Computed values

compound  space group  method  result
MgPd2In4  R-3m  r²SCAN  mean Bader basin volume (Mg) 8.7 Å³; mean Bader basin volume (Pd) 24.3 Å³; mean Bader basin volume (In) 25.5 Å³
Ir5Pt  Cmmm  r²SCAN  reflectance (450 nm) 75 %; reflectance (550 nm) 75 %; reflectance (633 nm) 75 %; reflectance (650 nm) 76 %
Y2PtIn3  Pmm2  r²SCAN  states at the Fermi level per eV per atom of its element (Y 4d) 0.78; states at the Fermi level per eV per atom of its element (Pt 5d) 0.24; states at the Fermi level per eV per atom of its element (In 5s) 0.034; states at the Fermi level per eV per atom of its element (In 5p) 0.29
C24H24MnN6O8S2  P-1  HSE06  calculated band gap 2.40 eV